Q: What does ωB97M-V//ωB97X-D3(BJ) give for the gas-phase reaction WBr3I2 + HI → WBr2I3 + HBr (remark: this method missed its lab check on transition metals' reaction enthalpies; strong spin-orbit coupling is left out)?
A: The molar reaction enthalpy ΔrH at T = 298 K is 8.9 kJ mol⁻¹, the Gibbs free energy of reaction at 100 °C and 1 bar is 7.4 kJ mol⁻¹, the Gibbs free energy of reaction at 200 °C and 1 bar is 7.1 kJ mol⁻¹, the Gibbs free energy of reaction at 300 °C and 1 bar is 6.9 kJ mol⁻¹ and the Gibbs free energy of reaction at 400 °C and 1 bar is 6.7 kJ mol⁻¹.

Task: estimate the r2SCAN-D4//ωB97X-D3(BJ) result for the gas-phase protolysis SiBr4 + CH3SH → SiBr3SCH3 + HBr.
Answer: molar reaction enthalpy ΔrH at T = 298 K 12.7 kJ mol⁻¹

Task: estimate the PW6B95-D3(BJ)//ωB97X-D3(BJ) result for the gas-phase protolysis MoCp2Cl2 + HI → MoCpCl2I + CpH (remark: the same calculation in ωB97M-V missed its lab check on transition metals' reaction enthalpies).
Answer: molar reaction enthalpy ΔrH at T = 298 K 43.0 kJ mol⁻¹

Task: estimate the PBE0-D3(BJ)//ωB97X-D3(BJ) result for the protolysis reaction VCl4(g) + CH3CH(CH3)OH(g) → V(CH3CH(CH3)O)Cl3(g) + HCl(g) (remark: the same calculation in ωB97M-V missed its lab check on transition metals' reaction enthalpies).
Answer: molar reaction enthalpy ΔrH at T = 298 K -25.4 kJ mol⁻¹

Task: estimate the PW6B95-D3(BJ)//ωB97X-D3(BJ) result for Br + SiHCl3 → HBr + SiCl3 (abstraction, gas phase).
Answer: molar reaction enthalpy ΔrH at T = 298 K 14.4 kJ mol⁻¹

Q: What does r2SCAN-D4//ωB97X-D3(BJ) give for the gas-phase reaction Hf(CH3O)(MeCp)2(CH3) + Si(O)(OSiH3)2 → Hf(OSi(OCH3)(OSiH3)2)(MeCp)2(CH3) (second reactant: a molecular model of a silanone, which is an Si=O; surface modeled: silica) (remark: not checked against measurements)?
A: The molar reaction enthalpy ΔrH at T = 298 K is -341.2 kJ mol⁻¹.

Q: What does PBE0-D3(BJ)//ωB97X-D3(BJ) give for the gas-phase oxidative addition Rh(hfac)(CO)2 + N2H4 → Rh(hfac)(NH2)2(CO)2 (hfac: hexafluoroacetylacetonate) (remark: the same calculation in ωB97M-V missed its lab check on transition metals' reaction enthalpies; a species has a lower, rearranged form)?
A: The molar reaction enthalpy ΔrH at T = 298 K is 34.5 kJ mol⁻¹.